Computed values

DD-PBE0 on HSE06 geometries run on zircon-type hafnium orthosilicate, boron-nitrogen pair (B_{Si}–N_{O}), q = +3, S = 1/2, approximately C1 symmetry finished: net spin on all the B atoms = 0.00 electrons, net spin on all the Hf atoms = 0.03 electrons, net spin on all the N atoms = 0.71 electrons, net spin on all the O atoms = 0.26 electrons, net spin on all the Si atoms = 0.00 electrons